Calculated properties

According to PBEsol, Li2Sr2CTe in Pmn21 (-0.8% uniaxial strain along [100]) has a volume of 22 Å^3/atom.